Computed values

Crystal; Space group; Theory; Remark; Mean electronic dielectric constant ε_∞; Direction-averaged n(0)
Al₇As₃P₂Sb₂; R3m, rhombohedral; DFT (PBEsol); doubtful; 9.986; 3.160